[GFN1-xTB (tight binding)] Mo3SSe5 in Cm, #8, -0.75% equibiaxial strain in (001) (remark: doubtful): effective mass of electrons = 0.85 m_e
[HSEsol] MgMnRu2 in R-3m, #166: average DOS within approximately ±0.4 eV of the Fermi level = 0.622 states/eV per atom, spin polarisation near the Fermi level = -21.87 %, largest local magnetic moment (spin contribution) = 3.935 μB